Computed values

When atomic nitrogen adsorbed on the (111) surface of Rh (Fm-3m, cubic) (unreconstructed, with the B step (close-packed, with a triangular microfacet), on the vicinal (332) surface with terraces 12.3 Å wide, one N per 8.0 Å of step, with N at the step, bonded to 1 Rh of the step's edge) is calculated with PBEsol (remark: not checked against measurements; on a coarse k-mesh; may be a saddle), the energy above its best site at the step is 1.60 eV.